compound; symmetry; case; functional; remark; result
sinoite (disilicon dinitride oxide); -; -; DD-RSH-CAM; -; calculated band gap 8.24 eV
GaHg₂LiTe₄; I-4, No. 82; -; r2SCAN+rVV10; -; volume per atom 31.8 Å^3/atom
VZn₄Zr; P4/mmm, No. 123; Hᵢ; r²SCAN; -; "binding energy of a single interstitial H atom 0.18 eV; excess volume of the cell with one added H atom over the pristine cell 2.3 Å³; net spin moment change of the simulation cell after inserting one hydrogen atom 0.17 Bohr magnetons; total moment difference M_tot(host) − M_tot(host + one H atom) -0.17 Bohr magnetons"
As₃BiO₂₀V₄; P-4, No. 81; -; r2SCAN+rVV10; -; volume per atom 11.7 Å^3/atom
FeHf; Fd-3m, No. 227; -; r²SCAN; -; "mass density 11.78 g/cm³; formation energy ΔE_cp relative to the most competing phases 35 meV/atom; cohesive energy of the solid 5.67 eV per atom; electronic density of states at the Fermi level N(E_F) 0.70 per eV per atom"
SrSnAs2; R-3m; -; HSE06 with spin-orbit coupling; -; HSE06 band gap reduction due to spin-orbit coupling 0.00 eV
AlHf₂Pt₂Sb; I-42d, No. 122; -; HSE; -; calculated band gap 1.35 eV
Ca4H5(NH)(NH2); Cm; -; DD-r2SCANH; -; calculated band gap 3.41 eV
O₇SrTe₂; P2/c, No. 13; -; r²SCAN; -; bulk modulus K 58 GPa
Cl₄Cs₂F₂Th; C2/m, No. 12; (100)-oriented surface; r2SCAN+rVV10; -; surface energy 0.21 J/m²
S₆Ta₂W; P6₃/mcm, No. 193; -; r²SCAN; -; volume per atom 19.8 Å^3/atom
CdMgP₂Sr; Cm, No. 8; -; GGA-PBEsol; -; net magnetic moment μ 0.00 μB per atom
Cu(HSO4)2; P21/c; -; r2SCAN+U+rVV10; -; volume per atom 10.9 Å^3/atom
Ca2Ru2Al2B; I4/mmm; -; RPA on RPBE's orbitals, for r2SCAN's lowest face; -; surface energy in the random phase approximation 0.63 J/m²
Te₂₀Zr₁₉; P6₃/mmc, No. 194; -; r²SCAN; -; net magnetic moment μ 0.00 μB per atom
strontium arsenate; R-3m, No. 166; -; HSE; -; "calculated direct gap E_g^dir 6.21 eV; calculated E_g (with SOC) 6.14 eV"
AlC₂Zr₄; Cmcm, No. 63; (130)-oriented surface; r²SCAN; -; surface energy 1.78 J/m²
Ca2AgSb; Fm-3m; -; HSE06 with spin-orbit coupling; -; "E_g,dir − E_g (HSE06+SOC) 0.02 eV; HSE06 band gap reduction due to spin-orbit coupling -0.07 eV"
LiBiO2(OH)2; P21/c; (100) surface; r2SCAN+D4; -; surface energy 0.63 J/m²
NO₃₂Sc₇V₇Y; Fmm2, No. 42; (210)-oriented surface; r²SCAN; -; surface energy 0.75 J/m²
AsCZr₄; Cmc2₁, No. 36; (010)-oriented surface; r²SCAN; perhaps lowered by a distortion; surface energy 1.69 J/m²
Nb2VN3; P-62m; -; r²SCAN; -; "G-modulus 228 GPa; tensile modulus 556 GPa"
Cd₂Mg₅NiO₈; P4/mmm, No. 123; -; r2SCAN+U; -; "mass density 5.28 g/cm³; formation energy ΔE_cp relative to the most competing phases 102 meV/atom"
O₄₀PbRb₁₆Ti₁₅; Cm, No. 8; V_O (q = 0), O-rich limit; r2SCAN+U; -; energy of formation 0.62 eV